DFT results

crystal & space group & system & method & remark & result \\
\hline
a single Cu adatom on Al(111) with Co in a quarter of its top layer & - & - & GGA-PBEsol & the same calculation in r2SCAN+rVV10 missed its lab check on metal adatoms; the adatom is partly embedded, or the surface buckles under it; the clean slab's structure differs between functionals; the added element's arrangement is assumed & ΔE$_{ads}$ from the free atom (negative = exothermic) -4.924 eV \\
reaction [CH3][N]1[SiH2]2[N]([CH3])[C]12[CH3]* → cyclo[C(CH3)(NCH3)N(CH3)SiH2]* on Ni/Si-terminated NiSi(010) (axes b < a < c) & - & - & optB88-vdW//rev-vdW-DF2 & not checked against measurements; a bond is so stretched that an adsorbate may be little more than its pieces & reaction energy with each species adsorbed separately 0.57 eV \\
zinc-blende GaAs & F-43m & Mg on Ga's site next to a vacancy of As, in its lowest form at each charge & HSE06 hybrid DFT & - & formation energy relative to the unstrained crystal at -1.5% hydrostatic volume strain, charge -1, Fermi energy at the valence band edge -124 meV; change in defect formation energy at -2% biaxial strain in the (001) plane, most favorable orientation, charge state -1, Fermi level at the VBM -476 meV; formation energy at -1% strain under [110] uniaxial stress relative to the unstrained crystal, charge state -1, energetically most favourable orientation, Fermi level at the valence band maximum -164 meV \\
amorphous In-Zn oxide (In:Zn = 1:1) & - & O atom (bonded to 1 In and 2 Zn; 3.04 Å from the defect) at an O vacancy (charge +2; the missing O was bonded to 1 In and 2 Zn; nearest metals Zn at 2.0 Å, Zn at 2.1 Å, In at 2.2 Å, Zn at 3.4 Å and Zn at 3.6 Å) & r2SCAN meta-GGA & such values missed their lab check; a learned potential made the glass & ¹⁷O quadrupolar coupling constant C_Q 4.45 MHz; EFG tensor asymmetry 0.59 \\